First-principles data

When AgY<sub>3</sub>O (space group P4/mbm) is calculated with r²SCAN, the crystal density is 6.094 g/cm^3, the mean nearest-neighbor separation is 2.531 angstrom, the unit-cell edge length a is 6.614 angstrom, the cell parameter along the c axis is 4.866 angstrom and the Ag-site bond length averaged over the 8 nearest neighbours is 3.183 angstrom.

We ran HSE on RuFeSc<sub>10</sub> (space group P-1) and found that its V/N is 22.1 Å³ per atom.

We ran r2SCAN+D3(BJ) on Lu<sub>2</sub>MgSiSe<sub>6</sub> (space group R-3) (remark: doubtful: it includes the strain energy of another functional's geometry) and found that its enthalpy of formation is -1.32 eV atom⁻¹.

We ran PET-OMat-S (machine-learned potential) on In<sub>2</sub>ZnGeAs<sub>4</sub> (space group I-42m) (with the lattice vectors of ZnIn<sub>2</sub>SnAs<sub>4</sub>) and found that its Voigt–Reuss–Hill shear modulus is 28.46 GPa, its polycrystalline Young's modulus (Hill) is 69.19 GPa, its second-order elastic constant C<sub>11</sub> is 66.47 GPa, its second-order elastic constant C<sub>12</sub> is 27.44 GPa, its second-order elastic constant C<sub>13</sub> is 27.06 GPa and its second-order elastic constant C<sub>33</sub> is 68.62 GPa.

We ran AM05 on Hf4Fe3Pt (space group Pmmm) (spins ferromagnetic) and found that its net spin moment is 0.21 Bohr magnetons per atom.

When Ti<sub>4</sub>Sn<sub>3</sub>SrO<sub>12</sub> (space group Amm2) (-1.5% [010] uniaxial strain, lateral dimensions fixed) is calculated with SG4 (remark: doubtful), the m<sub>e</sub>* is 1.22 m0.

When Ti<sub>2</sub>LaBaN<sub>5</sub> (space group P4/mmm) (with the lattice vectors of BaLaTi<sub>2</sub>O<sub>5</sub>) is calculated with r²SCAN, the second-order elastic constant C<sub>33</sub> is 269.6 GPa, the second-order elastic constant C<sub>44</sub> is 91.11 GPa, the ν (Hill average) is 0.310, the longitudinal acoustic velocity (polycrystalline average) is 7.062 km s⁻¹, the aggregate shear-wave velocity V<sub>S</sub> is 3.708 km s⁻¹ and the Debye temperature from elastic wave velocities is 518.2 K.

We ran r²SCAN on Ba2PtCu (space group R3m) (-1.5% biaxial strain in the (0001) plane) and found that its perpendicular strain ε<sub>⊥</sub> along the (0001) normal is 0.715 %.

When Sc<sub>2</sub>S<sub>2</sub>Te (space group I4/mmm) is calculated with GGA-PBEsol, the V/N is 22.4 Å³ per atom.

When 4H-silicon carbide (strained +4.5% in shear between [1-100] and [11-20]) is calculated with TASK, the m<sub>e</sub>* is 0.34 m0. In the lab, unstrained SiC (4H, P63mc) shows an electron mass of 0.4 m_e (per valley with 3 valleys, used for Richardson constant on (0001)).

We ran HSE on GaNa<sub>3</sub>I<sub>4</sub> (space group I4/mmm) and found that its V/N is 35.0 Å³ per atom.

We ran PET-OMat-S (machine-learned potential) on CaMg2Ge2 (space group I4/mmm) and found that its Voigt–Reuss–Hill shear modulus is 21.72 GPa, its polycrystalline Young's modulus (Hill) is 56.38 GPa, its second-order elastic constant C<sub>11</sub> is 89.71 GPa, its second-order elastic constant C<sub>12</sub> is 14.44 GPa, its second-order elastic constant C<sub>13</sub> is 31.61 GPa and its second-order elastic constant C<sub>33</sub> is 84.27 GPa.

We ran HSE on GaLaN<sub>2</sub> (space group P3<sub>1</sub>21) (-1.2% [0001] uniaxial strain) and found that its m<sub>e</sub>* is 0.85 m0.

When ReRb<sub>2</sub>CsO<sub>4</sub> (space group I-42m) is calculated with SCAN (remark: doubtful), the orientationally averaged effective hole mass (harmonic average) is 3.813 m0.

When YPdAl5 (space group P4/mmm) (+1% uniaxial strain along [100]) is calculated with HISS+SOC, the N(E) within ~0.2 eV of E<sub>F</sub> is 0.259 states/eV per atom.

When HgCd<sub>2</sub>Se<sub>3</sub> (space group Imm2) is calculated with GAM, the bulk modulus is 36 GPa.